Formula; Case; Functional; Result
rock salt Al0.67Sc0.33N with Ge on 18.8% of the cation sites and compensating vacancies on 6.25% of the cation sites; stress-free, one quasi-random Al20Sc16Ge9N48 cell; r²SCAN+rVV10; "Al effective coordination number 5.4; mean bond length of aluminum atoms 2.046 Å; Sc effective coordination number 5.7; mean bond length of scandium atoms 2.174 Å; Ge effective coordination number 4.9; mean bond length of germanium atoms 1.982 Å"
tetragonal P42/nmc phase of Hf₀.₅Zr₀.₅O₂ with Al on 6.25% of the cation sublattice, 1.56% of O sites vacant for charge compensation and a further 1.56% vacant without compensation; stress-free, one quasi-random Hf15Zr15Al2O62 cell; r²SCAN+rVV10; "Al effective coordination number 4.0; mean bond length of aluminum atoms 1.825 Å; Hf effective coordination number 6.4; mean bond length of hafnium atoms 2.126 Å; Zr effective coordination number 6.4; mean bond length of zirconium atoms 2.149 Å"